Calculated properties

Calculations on Al2 C3 Hf5 (space group R3̄m, no. 166) with PBE yield a unit-cell parameter a of 3.283 Å and a lattice parameter c of 51.13 Å.

With r2SCAN, we obtain for the (100) surface of Cu2ZnPbS4 (space group I-4) (13.9 Å film) (remark: doubtful: it includes the strain energy of another functional's geometry) a surface energy σ of 0.77 J m⁻².

Calculations on Hf substituting for Ti in TiNiSi2 (space group Pmn21) (25% Hf) with PBEsol yield a DOS near EF (about ±0.4 eV) of 0.389 states/eV per atom.

Calculations on the (110) surface of Co1 Cu2 Ni2 (space group I4/mmm, no. 139) (5.3 Å thick) with PBEsol yield a work function of 4.90 eV.

With PBE, we obtain for a neutral Pb-on-Nb antisite in BaPbNb2O6 (space group Fm-3m) (30-atom cell) a DOS near EF (about ±0.4 eV) of 0.204 states/eV per atom.

With r2SCAN, we obtain for the (0001) surface of Ni2O3 (space group R-3c) (6.6 Å film) an ionization energy of 5.59 eV.

Calculations on ordered Sc₀.₅Ga₀.₅N (space group R3̄m, no. 166) with PBE0 yield a theoretical maximum bandgap in the neighbourhood of the Fermi energy of 3.419 eV and a theoretical HOMO-LUMO gap of 3.419 eV.

Calculations on the (112̄0) surface of Al4 Co1 Ru1 (space group R3̄m, no. 166) (8.1 Å thick) with PBEsol yield a surface energy σ of 1.67 J m⁻².

With PBE, we obtain for the (100) surface of As1 In3 Sb2 (space group Imm2, no. 44) (4.6 Å thick) an ionization energy of 4.90 eV.

With PET-OMAD-S (machine-learned potential), we obtain for Al4P2AsSb (space group Cm) an E_f of -0.38 eV atom⁻¹.

Calculations on the (100) surface of ThCr2Si2-type BaPd₂As₂ (9.0 Å thick) with PET-OMAD-S (machine-learned potential) yield a surface energy σ of 0.69 J m⁻².

With PBE, we obtain for a neutral tantalum vacancy (V_Ta) (site 1 of 2) in Lu1 O8 Sc1 Ta2 (space group C2, no. 5) (24-atom supercell, elemental reference states) a defect formation energy of 16.36 eV.

With revTPSS, we obtain for the (100) surface of tetragonal zirconia (16.3 Å thick) (remark: doubtful: it includes the strain energy of another functional's geometry) a surface energy σ of 1.28 J m⁻². When ZrO2 (tetragonal, P42/nmc) is measured, the mean surface energy is 0.9 J/m² (nanostructure, surface enthalpy, nanocrystalline samples, area from XRD crystallite size, oxide melt solution calorimetry).

Calculations on the (010) surface of ordered Sc₀.₆Al₀.₄N (space group Immm, no. 71) (4.4 Å thick) with PBE yield a surface energy σ of 1.00 J m⁻².

With r2SCAN, we obtain for YLuTa2O8 (space group P2) an average electron effective mass of 2.11 m0.

Calculations on F substituting for O in 2H-CuGaO2 (space group P63/mmc) (25% F) with PBEsol yield a theoretical HOMO-LUMO gap of 0.000 eV.

Calculations on a neutral Se vacancy in PdSeS (space group P21/c) (24-atom cell) with PBE (remark: doubtful: it relaxed to a cell whose proportions differ from the given one's by over 8%) yield a theoretical HOMO-LUMO gap of 0.190 eV.

Calculations on Al2NP (space group P3m1) with HSE06 yield a theoretical smallest direct gap of 0.262 eV.

With r2SCAN+rVV10, we obtain for a nanosheet of C (carbon) (space group Fmmm, no. 69) (2-layer) an average nearest-neighbor distance of 1.417 Å, a height difference Δz between the highest and lowest atoms of 3.408 Å and a mean interlayer distance of 3.408 Å.

With PBEsol, we obtain for Hf1 N5 Ti1 Zr3 (space group Imm2, no. 44) a mean separation ⟨d⟩ between titanium and its 6 closest neighbors of 2.202 Å.

Calculations on ordered HgTe₀.₇₅Se₀.₂₅ (space group P4̄3m, no. 215) with r2SCAN yield a unit-cell parameter a of 6.484 Å.

Calculations on the (110) surface of Heusler Co₂MnGa (4.0 Å thick) with PBE yield a work function of 4.34 eV.

Calculations on the (101̄1) surface of GeP₃ (germanium triphosphide) (space group R3̄m, no. 166) (5.1 Å thick) with PBE yield a theoretical energy band gap of 0.00 eV.

Calculations on the (001) surface of KI (space group Fm-3m) (18.0 Å film) with HSE06@PBE yield a theoretical energy band gap of 4.79 eV. In the lab, bulk KI (rocksalt, Fm-3m) shows a band gap of 6.0 eV.